hybrid DFT (HSE06) predicts that interstitial Ir in α-Al2O3 in R-3c (charge 0, spin 1/2, about C1 symmetry, nucleus: Al with 4 O at 1.76 to 2.01 Å and 1 Ir at 2.18 Å, 2.18 Å from the atom with the most spin) (remark: this charge is never the stable one) has a ²⁷Al nuclear quadrupole coupling constant (NQCC) of -22.2 MHz, an EFG asymmetry (V_xx − V_yy)/V_zz of 0.29, a local spin population from Voronoi analysis of -0.018 electrons, a s-orbital spin population in the atom's PAW sphere of -0.006 electrons, an atomic p spin population ρ_p (PAW sphere) of -0.006 electrons and an atomic d spin population ρ_d (PAW sphere) of -0.001 electrons. PBEsol on HSE06 geometries predicts that C on N's site next to Ge on Al's site in wurtzite AlN in P63mc (charge +1, spin 1/2, about Cs symmetry, nucleus: Al with 3 N at 1.86 to 1.88 Å and 1 C at 2.10 Å, 2.1 Å from the atom with the most spin) has a ²⁷Al nuclear quadrupole coupling constant (NQCC) of 11.8 MHz and a local spin population from Voronoi analysis of 0.062 electrons. PBEsol on HSE06 geometries predicts that the aluminum–zinc complex (AlGa–ZnGa) in monoclinic Ga₂O₃ (charge 0, spin 1/2, on the Ga site with 4 O at a mean 1.84 Å and the Ga site with 6 O at a mean 2.00 Å, about C1 symmetry, nucleus: Al with 6 O at 1.87 to 1.99 Å, part of the defect, 1.96 Å from the atom with the most spin) has a ²⁷Al nuclear quadrupole coupling constant (NQCC) of 2.53 MHz and a local spin population from Voronoi analysis of -0.004 electrons. DD-PBE0 on HSE06 geometries gives the aluminum–nitrogen complex (AlLa–NO) in hexagonal La₂O₃ in P3̄m1 (charge +2, spin 1/2, on the O site with 4 La at a mean 2.39 Å, about C1 symmetry, nucleus: Al with 3 O at 1.78 Å and 1 N at 1.94 Å, part of the defect, 1.94 Å from the atom with the most spin) a ²⁷Al nuclear quadrupole coupling constant (NQCC) of -9.24 MHz and a local spin population from Voronoi analysis of 0.005 electrons. hybrid DFT (HSE06) gives the aluminum–tantalum complex (AlZr–TaZr) in m-ZrO₂ (charge -1, spin 1/2, about C1 symmetry, nucleus: Al with 6 O at 1.86 to 2.12 Å, part of the defect, 3.77 Å from the atom with the most spin) a ²⁷Al nuclear quadrupole coupling constant (NQCC) of -3.13 MHz, an EFG asymmetry (V_xx − V_yy)/V_zz of 0.82 and a local spin population from Voronoi analysis of 0.001 electrons.